First-principles data

DFT-HSE06 gives KLi2AsS4 [I-42m] a lowest optical phonon frequency at Γ (imaginary shown as negative) of 85.58 cm-1.
CHGNet 0.3.0 (machine-learned potential) predicts that SnSi3 [R-3m] (+3% biaxial strain in the (0001) plane) has a lowest optical phonon frequency at Γ (imaginary shown as negative) of 54.78 cm-1.